Computed values

Cd₂Ge₂AsP₃ (#5), -2% uniaxial strain along [100] | PET-OMat-S (machine-learned potential) (remark: without LO-TO splitting) | highest zone-center phonon frequency 364 cm⁻¹
Ir₂AgAuSn₈ (#139), +2.25% shear strain between [001] and [100] | r2SCAN+SOC | theoretical band gap 0.0 eV
IrO₂ (iridium oxide) (#136) | DFT (PBEsol) | resistivity times mean free path, ρλ (along c) 15.45 10⁻¹⁶ Ω m²
HfZrMoCo (#99) | DFT (PBEsol) (remark: without LO-TO splitting) | highest zone-center phonon frequency 209 cm⁻¹
Ga₃AlN₂Sb₂ (#160) | r2SCAN meta-GGA | density 5.490 g/cm³ | mean distance to the nearest neighbour 2.133 Å | lattice constant a 3.703 Å | lattice constant c 38.78 Å | mean distance from the Sb site to its 4 nearest neighbours 2.594 Å
YGaF6 (Fm-3m), -2% biaxial strain in the (001) plane | r2SCAN meta-GGA (remark: without LO-TO splitting) | highest zone-center phonon frequency 700 cm⁻¹
Sc₅Co₄Cu (#123) | r2SCAN meta-GGA | formation energy -0.3 eV per atom
InAl₃O₆ (#148) | HSE06 hybrid DFT | theoretical band gap 5.6 eV
Ni₂In (#227) | HSE06 hybrid DFT | lowest optical phonon at the zone centre (negative if imaginary) 84.25 cm⁻¹
Ti4CN2 (I-4m2) | r2SCAN+D3(BJ)-ATM+SOC | volume 11 Å³ per atom
antiperovskite Mn3SnN (Pm-3m) | r2SCAN meta-GGA | theoretical band gap 0.0 eV
Sc₂CoIn (#123) | WC | density of states within about 0.2 eV of the Fermi level 0.475 states/eV per atom | mean Fermi velocity 4.340 10⁵ m/s | spin polarisation near the Fermi level 16.80 % | largest spin moment on one atom 0.953 μB
Ti3TaNb2W3Al3 (Imm2) | N12 (remark: without LO-TO splitting) | highest zone-center phonon frequency 407 cm⁻¹
SnC (tin carbide) (#136), +1% uniaxial strain along [001] | r2SCAN meta-GGA | energy relative to the unstrained cell 1.312 meV/atom | uniaxial stress, positive in tension 2.485 GPa
Sn₂GeSi₂ (#166) | PET-MAD-S 1.6 (machine-learned potential) | lowest optical phonon at the zone centre (negative if imaginary) 32.30 cm⁻¹
Au₄AgIn (#12), +0.8% uniaxial strain along [001] | HSE06 hybrid DFT | theoretical band gap 0.0 eV
In5P2As3 (I-4m2) | r2SCAN meta-GGA | volume 27 Å³ per atom
ZrCr₂Mn (#216) | HISS | bulk modulus 194 GPa
Sn₃Si₂Ge (#44), -1% biaxial strain in the (001) plane | DFT (PBEsol) (remark: without LO-TO splitting) | highest zone-center phonon frequency 385 cm⁻¹
ZnO (F-43m), +3% uniaxial strain along [001] | HSE06 hybrid DFT | theoretical band gap 2.2 eV [expt.: unstrained ZnO (zinc blende, F-43m): band gap = 3.27 eV]
spinel zinc gallate, -1.5% uniaxial strain along [111] | r2SCAN meta-GGA | lattice constant a 8.308 Å | density 6.229 g/cm³ | mean distance to the nearest neighbour 1.969 Å | shortest distance from Ga to its first shell of neighbours 1.983 Å | longest distance from Ga to its first shell of neighbours 1.991 Å | mean transverse strain 0.386 % [expt.: unstrained ZnGa2O4 (H1_1 (spinel type), Fd-3m): a = 8.34 Å (diffraction); unstrained ZnGa2O4 (spinel, Fd-3m): density = 6.17 g/cm³ (single crystal)]
WRh2 (Cmcm) | MS2 | density of states within about 0.2 eV of the Fermi level 0.804 states/eV per atom
ZnAlSbS (R3m) | DFT (PBEsol) | shear modulus (Hill average) 27.69 GPa | Young's modulus (Hill average) 71.43 GPa | elastic constant C11 93.67 GPa | elastic constant C12 36.41 GPa | elastic constant C13 33.52 GPa | elastic constant C33 117.2 GPa
BaCa₃Pd (#107) | DFT (PBEsol) | elastic constant C44 9.43 GPa | Poisson's ratio (Hill average) 0.260 | longitudinal speed of sound in a polycrystal 3.256 km/s | transverse speed of sound in a polycrystal 1.854 km/s | elastic Debye temperature 182.8 K